{"formula": "adsorbate-free Ru(0001)", "case": "band of the symmetric Ru-Mo stretch of Mo bonded to three Cl and four Ru (mixed with the motion of the slab's own bonds; Mo-Cl stretch of Cl bonded to Mo and Ru; one mode per cell) at the reacting site after the step MoCl4* → MoCl3* + Cl* (earlier: MoCl5 dissociates at its bond to Cl), 1.0 nm² cell", "xc": "rev-vdW-DF2", "remark": "the product may have lower forms", "mean length of the stretching bonds [Å]": 2.245}
{"formula": "(0001) surface of β-Si3N4 bearing 6.0 NH2 and 6.0 NH per square nanometer", "case": "band of the antisymmetric C-H stretch of CH3 bonded to N (the lower in wavenumber of 2 such; 4 modes per cell) at the reacting site before the step N-Hf(NH2)(NMe2)2* + NH3 → N-Hf(NH2)2(NMe2)* + HNMe2 (earlier: Hf(NMe2)4 binds at N-H and loses NMe2 as HNMe2, then NH3 replaces the grafted group's NMe2 with NH2, releasing HNMe2), 1.5 nm² cell", "xc": "rev-vdW-DF2", "mean length of the stretching bonds [Å]": 1.113}
{"formula": "α-cristobalite SiO2(101) with a single-silanol density of 4.9 nm⁻²", "case": "band of the O-H stretch of hydrogen-bonded OH bonded to Si (one mode per cell) at the reacting site before the step O-MoCl4* + SiH4 → O-MoHCl3* + SiH3Cl (earlier: MoCl5 binds at O-H and loses Cl as HCl), 1.6 nm² cell", "xc": "r2SCAN+rVV10", "mean length of the stretching bonds [Å]": 0.969, "Cartesian force constant between the bond's two atoms (along the bond) [eV/Å²]": 45.4, "hydrogen-bond length from H to Cl [Å]": 2.28}
{"formula": "AlN(10-10) fully covered with Al–OH and N–H groups (one adsorbate per top-layer Al or N)", "case": "band of the symmetric C-H stretch of CH3 bonded to N (5 modes per cell) at the reacting site after the step O-H* + Hf(NMe2)4 → O-Hf(NMe2)3* + HNMe2, 0.9 nm² cell", "xc": "rev-vdW-DF2", "remark": "the product may have lower forms", "mean length of the stretching bonds [Å]": 1.113}
{"formula": "otherwise H-covered Si(001)-2×1", "case": "band of the symmetric Ge-H stretch of GeH3 bonded to Si (one mode per cell) at the reacting site after the step Ge2H6(g) → GeH3* + GeH3* (at the two atoms of one dimer (bare Si and bare Sn)), 2.4 nm² cell", "xc": "rev-vdW-DF2", "remark": "the product may have lower forms", "mean length of the stretching bonds [Å]": 1.543}
{"formula": "θ_O = 0.5 ML on W(110), threefold hollow sites, (2×1)", "case": "band of the antisymmetric C-H stretch of CH3 bonded to Si (6 modes per cell) at the reacting site after the step SiMe3(NMe2) → SiMe3* + NMe2*, 1.1 nm² cell", "xc": "r2SCAN+rVV10", "remark": "the product may have lower forms", "mean length of the stretching bonds [Å]": 1.094, "Cartesian force constant between the bond's two atoms (along the bond) [eV/Å²]": 30.2}
{"formula": "amorphous InGaZnO4 with a surface OH density of 6.9 nm⁻²", "case": "band of the symmetric Al-C stretch of CH3 bonded to Al (mixed with the rock of CH3 bonded to Al; one mode per cell) at the reacting site before the step O-H* + O-AlMe2* → (O)2AlMe* + CH4 (earlier: AlMe3 monomer binds at O-H and loses Me as CH4), 1.2 nm² cell", "xc": "GGA-PBEsol", "remark": "one small patch, and a learned potential made the glass", "mean length of the stretching bonds [Å]": 1.971}
{"formula": "hydroxylated α-Al2O3(0001), with 15.3 bridging OH per nm²", "case": "band of the symmetric Hf-O stretch of O bonded to C and Hf (mixed with the motion of the slab's own bonds; one mode per cell) at the reacting site after the step O-H* + Hf(OMe)4 → O-Hf(OMe)3* + MeOH, 1.4 nm² cell", "xc": "GGA-PBEsol", "remark": "the product may have lower forms", "mean length of the stretching bonds [Å]": 2.013}
{"formula": "adsorbate-free Mo(110)", "case": "band of the Si-H stretch of SiH bonded to four Mo (one mode per cell) at the reacting site after the step SiH2Cl* → SiH2* + Cl* (earlier: SiH2Cl2 dissociates at its bond to Cl), 1.1 nm² cell", "xc": "rev-vdW-DF2", "remark": "the product may have lower forms", "mean length of the stretching bonds [Å]": 1.499}
{"formula": "hydroxylated MgO(111), with 13.1 bridging OH per nm²", "case": "band of the symmetric Hf-N stretch of N bonded to two C and Hf (one mode per cell) at the reacting site after the step O-H* + Hf(NMe2)4 → O-Hf(NMe2)3* + HNMe2, 0.9 nm² cell", "xc": "r2SCAN+rVV10", "remark": "the product may have lower forms", "mean length of the stretching bonds [Å]": 2.120, "Cartesian force constant between the bond's two atoms (along the bond) [eV/Å²]": 10.9}
{"formula": "hydroxylated (-111) face of monoclinic-phase HfO2 with singly coordinated OH at 2.3 nm⁻² and bridging OH at 2.3 nm⁻²", "case": "band of the Hf-O stretch of O bonded to Hf and Mo (mixed with the antisymmetric Hf-O stretch of O bonded to three Hf and Mo; the higher in wavenumber of 2 such; 2 modes per cell) at the reacting site after the step O-H* + O-MoO2Cl* → (O)2MoO2* + HCl (earlier: MoO2Cl2 binds at O-H and loses Cl as HCl), 1.3 nm² cell", "xc": "rev-vdW-DF2", "remark": "other bonds also changed, which the equation doesn't show; the product may have lower forms", "mean length of the stretching bonds [Å]": 2.102}
{"formula": "GaAs(100)-(2×2), ending in As-S pairs", "case": "band of the As-S stretch of S bonded to As and two Ga (one mode per cell), 1.3 nm² cell", "xc": "rev-vdW-DF2", "mean length of the stretching bonds [Å]": 2.373}